DFT results

According to PBEsol, the (010) facet of rhombohedral Al$_2$Ga$_2$ZnPt (space group R3m, #160) (d$_{slab}$ = 6.3 Å) has a surface energy σ of 1.16 J m⁻².
At the r²SCAN+rVV10 level, the (111) facet of cubic Ru (space group Fm$\bar{3}$m, #225) (d$_{slab}$ = 6.5 Å) shows a surface energy σ of 2.86 J m⁻².